DFT results

| formula | case | functional | remark | result |
|---|---|---|---|---|
| pristine rhodium (111) substrate | Si atom (bonded to O and 3 C) of intact adsorbed SiMe3(OH), coverage 1.01 × 10¹⁴ cm⁻² | r²SCAN on r²SCAN+rVV10 geometries | the hole is probably overscreened in this small cell | final-state Bader charge of Si, including the core-hole charge 2.18 e; core-hole-induced increase in the adsorbate's Bader electron count (overestimates CT) 0.35 |
| C on O's site in a stack of amorphous HfO2 between TiN(001) electrodes | 2.3 Å from the electrode's outer plane at interface 1, at a site bonded to 2 Hf + 1 Ti, 8.6×10¹³ per cm² | PBEsol | one site in one model; includes another atom's leaving its site; includes a wider rearrangement of the stack; another form of the defect shifts it differently; only its sign was checked against measurements | shift in electron barrier height (positive if the EWF increases) 0.40 eV |